{"compound": "cuprite Cu₂O", "system": "4 GPa", "method": "PBEsol", "calculated smallest direct gap [eV]": 0.621, "experiment": "Cu2O (Pn-3m) at ambient pressure: band gap = 2.0 eV (bulk)"}
{"compound": "Pt₂TeS", "space_group": "Fmmm", "method": "PET-OMAD-S (machine-learned potential)", "remark": "doubtful: the cell and its end members may not have kept one structure", "energy of mixing from PtS and PtTe in the P42/mmc structure [meV/atom]": 116.9}
{"compound": "AgMgP", "space_group": "F4̄3m", "method": "PBEsol", "lowest optical phonon at the zone centre (negative if imaginary) [cm⁻¹]": 176.7}
{"compound": "ZB InP", "system": "under uniaxial strain of -0.75% in the [001] direction", "method": "PET-MAD-S 1.6 (machine-learned potential)", "energy relative to the unstrained cell [meV/atom]": 0.188, "uniaxial stress, positive in tension [GPa]": -0.343}
{"compound": "VHfCSi", "space_group": "P4/mmm", "system": "using the HfZrCSi cell parameters", "method": "PBEsol", "lowest optical phonon at the zone centre (negative if imaginary) [cm⁻¹]": -285.6}
{"compound": "hR3-CaSi₂", "system": "under uniaxial strain of -1.2% in the [11̄00] direction", "method": "PBE", "density of states within about 0.2 eV of the Fermi level [states/eV per atom]": 0.230, "mean Fermi velocity [10⁵ m/s]": 4.047, "Drude plasma energy (mean over directions) [eV]": 2.428, "resistivity times mean free path, ρλ (mean over directions) [10⁻¹⁶ Ω m²]": 41.64}
{"compound": "BiRbS₂", "space_group": "R3̄m", "method": "PET-OMat-S (machine-learned potential)", "volume [Å³/atom]": 29.4}
{"compound": "AlYScN₃", "space_group": "P3m1", "method": "r²SCAN", "volume [Å³/atom]": 11.4}
{"compound": "TaSiB₂", "space_group": "R3̄m", "method": "PBEsol", "resistivity times mean free path, ρλ (in the basal plane) [10⁻¹⁶ Ω m²]": 7.817, "resistivity times mean free path, ρλ (along c) [10⁻¹⁶ Ω m²]": 6.357}
{"compound": "V₂C", "space_group": "P3̄m1", "method": "PBEsol", "remark": "doubtful", "Drude plasma energy (mean over directions) [eV]": 2.391, "Drude plasma energy (in the basal plane) [eV]": 2.384, "Drude plasma energy (along c) [eV]": 2.407, "resistivity times mean free path, ρλ (mean over directions) [10⁻¹⁶ Ω m²]": 24.95, "resistivity times mean free path, ρλ (along c) [10⁻¹⁶ Ω m²]": 23.91}
{"compound": "GaYN₂", "space_group": "P4̄m2", "method": "PBEsol", "elastic Debye temperature [K]": 340.6}
{"compound": "Cu₂AlPt", "space_group": "I4̄m2", "method": "PBEsol", "resistivity at 300 K [μΩ cm]": 6.7}